Within PBEsol, RuCuGaAl (F-43m) is found to have a wavenumber of the lowest-lying optical phonon at the Brillouin zone centre (negative if imaginary) of 141.2 1/cm.
AuCdNaS₂Se₂Si (#1) was studied in r²SCAN, where its wavenumber of the lowest-lying optical phonon at the Brillouin zone centre (negative if imaginary) equals 46.09 1/cm, its mean electronic dielectric constant ε∞ equals 5.711 and its direction-averaged n(0) equals 2.390.
Y4S5Te (C2/m) was studied in PET-OMAD-S (machine-learned potential), where its wavenumber of the lowest-lying optical phonon at the Brillouin zone centre (negative if imaginary) equals 60.74 1/cm.
Within PBEsol, AsPRu₄Si₂Sr₂ (#38) (under uniaxial strain of -3% in the [010] direction, other dimensions fixed) is found to have a wavenumber of the lowest-lying optical phonon at the Brillouin zone centre (negative if imaginary) of 122.2 1/cm.
C₂NO₃Y₆ (#12) (external pressure of 4 GPa) was studied in r²SCAN, where its wavenumber of the lowest-lying optical phonon at the Brillouin zone centre (negative if imaginary) equals 146.4 1/cm.
Within r²SCAN, AgEuFTe (#129) is found to have a wavenumber of the lowest-lying optical phonon at the Brillouin zone centre (negative if imaginary) of 47.66 1/cm.
Pt₂S₅SeZr (#156) (cell parameters taken from TiPt₂S₅Se) was studied in r²SCAN+D3(BJ), where its wavenumber of the lowest-lying optical phonon at the Brillouin zone centre (negative if imaginary) equals 30.80 1/cm.
Al₂IrRh (#67) was studied in PBEsol, where its wavenumber of the lowest-lying optical phonon at the Brillouin zone centre (negative if imaginary) equals 37.10 1/cm.
CoIrLaV₂ (#63) was studied in r²SCAN, where its wavenumber of the lowest-lying optical phonon at the Brillouin zone centre (negative if imaginary) equals 103.2 1/cm.
CsRbHOCl (P1) was studied in HSE06, where its wavenumber of the lowest-lying optical phonon at the Brillouin zone centre (negative if imaginary) equals 34.63 1/cm.
Au₃InZr₄ (#123) was studied in HSE06, where its wavenumber of the lowest-lying optical phonon at the Brillouin zone centre (negative if imaginary) equals 59.06 1/cm.
Within r²SCAN, MgPt₃Ti₂ (#123) is found to have a wavenumber of the lowest-lying optical phonon at the Brillouin zone centre (negative if imaginary) of 64.78 1/cm.
CaO₆SnY₂ (#146) was studied in PBEsol, where its wavenumber of the lowest-lying optical phonon at the Brillouin zone centre (negative if imaginary) equals 148.0 1/cm, its mean electronic dielectric constant ε∞ equals 4.112, its direction-averaged n(0) equals 2.028 and its birefringence Δn (ne − no) equals -0.058.
CsK2Au3Bi2 (R-3m) was studied in SevenNet-l3i5 (machine-learned potential), where its wavenumber of the lowest-lying optical phonon at the Brillouin zone centre (negative if imaginary) equals -27.96 1/cm.
beta-HfMo₂O₈ ((001)-plane biaxial strain: +1%) was studied in r²SCAN, where its wavenumber of the lowest-lying optical phonon at the Brillouin zone centre (negative if imaginary) equals 68.44 1/cm, its mean electronic dielectric constant ε∞ equals 4.440 and its direction-averaged n(0) equals 2.107.
Within PET-OMAD-S (machine-learned potential), O₄TeZn (#13) is found to have a wavenumber of the lowest-lying optical phonon at the Brillouin zone centre (negative if imaginary) of 113.5 1/cm.